Compound, Symmetry, Theory, Remark, Average bond length from W to its 2 closest atoms [Å]
Mo3WCr2Pd2N2, Fmmm, r²SCAN, doubtful, 2.032